Simulation summary

LDA (VWN)+U predicts that MnAs<sub>2</sub>O<sub>6</sub> (space group P-31m, trigonal) (spin-parallel state) has a maximum spin magnetic moment on a single atom of 4.552 Bohr magnetons.

HSE06 hybrid DFT gives CoFeBi<sub>2</sub>O<sub>8</sub> (space group Cmmm, orthorhombic) (remark: doubtful: the run may have ended in a false, metastable or unconverged electronic or spin state) a maximum spin magnetic moment on a single atom of 2.490 Bohr magnetons.

HSE06 hybrid DFT predicts that H4Pb2CuO4Br2 (space group P4mm) has a maximum spin magnetic moment on a single atom of 0.736 Bohr magnetons and a median optical excitation energy of 9.467 eV.

MS-PBEl predicts that Mg<sub>2</sub>MnSe<sub>3</sub> (space group Imm2, orthorhombic) (spin-parallel state) has a maximum spin magnetic moment on a single atom of 4.396 Bohr magnetons.